DFT results

Q: What does r2SCAN+rVV10 give for a near-interface oxygen interstitial in a-HfO2/ML-MoS2 (0.4 Å into the monolayer MoS2 from interface 1, bonded to 3 Hf at charge +1, bonded to 3 Hf at charge -2) (remark: one site in one model; one charge is only metastable; includes a wider rearrangement of the stack; the defect moves or rebonds away from this site; not converged with the cell's size; its depth differs with its charge; the same calculation in HSE06 missed its lab check)?
A: The Et − EV (0/-1, ML MoS2) is 2.28 eV.